Computed values

| formula | symmetry | system | theory | remark | result |
|---|---|---|---|---|---|
| cubic Ba$_{2}$AgSb | Fm$\bar{3}$m | - | r2SCAN+rVV10 | - | formation energy from the elements -0.86 eV atom⁻¹ |
| Sc2O2Te | P21/m | - | r2SCAN+rVV10 | - | magnetic moment 0.00 μB/atom |
| rhombohedral Sc$_{5}$As$_{4}$Se | R3m | - | r2SCAN meta-GGA | - | magnetic moment 0.00 μB/atom |
| tetragonal Li$_{2}$ZnSnTe$_{4}$ | I$\bar{4}$ | - | r2SCAN+rVV10 | - | bulk modulus K 29 GPa |
| Pb₁₃TcS₁₄ | R-3, #148 | (3-1-24)-oriented surface | r2SCAN+rVV10 | - | surface energy per unit area 0.42 J/m² |
| monoclinic B$_{7}$O$_{2}$N$_{5}$F$_{2}$ | P2$_{1}$ | - | HSE06 hybrid DFT | - | calculated band gap 6.18 eV |
| tetragonal EuMg$_{2}$Au$_{4}$ | I4/mmm | - | r2SCAN meta-GGA | - | V/N 20.0 A^3/atom |
| trigonal Sm$_{6}$Ge$_{2}$RuS$_{14}$ | P3 | - | r2SCAN meta-GGA | - | bulk modulus K 65 GPa |
| ordered ReSe₁.₅S₀.₅ | P1̄, triclinic | - | HSE06 hybrid DFT | - | V/N 23.1 A^3/atom |
| monoclinic Se$_{8}$S | C2 | (201) surface plane | r2SCAN+rVV10 | - | surface energy per unit area 0.22 J/m² |
| orthorhombic Pd$_{3}$As | Pnma | - | HSE06 hybrid DFT | - | V/N 15.6 A^3/atom |
| orthorhombic LiCuZn$_{4}$ | Amm2 | (001) surface plane | the study of adsorption in HSE06 (starting from r2SCAN's structures) | - | DFT-HSE06 adsorption energy of atomic hydrogen -0.16 eV; ΔE$_{ads}$(CO) at the HSE06 level -0.53 eV; HSE06 adsorption energy difference E$_{ads}$(H) − E$_{ads}$(CO) 0.37 eV |
| monoclinic NiIn$_{3}$V$_{4}$O$_{16}$ | C2/m | - | r2SCAN+U | - | V/N 12.9 A^3/atom |
| cubic RbPd$_{2}$ | Fd$\bar{3}$m | - | DFT (PBEsol) | - | bulk modulus K 73 GPa |
| orthorhombic Ta$_{2}$GeB$_{3}$ | Cmcm | (010) surface plane | r2SCAN meta-GGA | on (010), next to Ge | r2SCAN H$_{2}$O(g) dissociative chemisorption barrier 0.80 eV; E$_{a}$(H$_{2}$O* dissociation, r2SCAN) 0.93 eV; r2SCAN saddle-point energy for H$_{2}$O dissociation 0.8 eV; E$_{ads}$(dissociated H$_{2}$O, adjacent fragments, r2SCAN) -0.06 eV |
| tetragonal Cd$_{2}$NF | I4$_{1}$/amd | - | HSE06+D3 | - | V/N 14.1 A^3/atom |